Calculated properties

Q: What does r²SCAN ΔSCF on r²SCAN+rVV10 geometries give for a surface O atom (bonded to H and 2 Ir; 0.4 Å above the adsorbate-free surface's top heavy atom) beside the adsorbed product of the step RuCp2 → C10H9Ru* + H* (RuCp2 dissociates at a C-H bond of a ring) on 0.25 ML O(fcc)/Ir(111)-(2×2) (coverage 0.98 per nm²) (remark: its lab check passed, but had no case like this; the product may have lower forms)?
A: The oxygen 1s electron binding energy below the Fermi level after calibration against a single experimental peak is 530.31 eV.